First-principles data

Task: estimate the r²SCAN+rVV10 result for Hg2TeI (space group Ima2).
Answer: enthalpy of formation -0.16 eV/atom

Q: What does r²SCAN+rVV10 give for Cs3BrCl2 (space group No. 164)?
A: The enthalpy of formation is -2.21 eV/atom.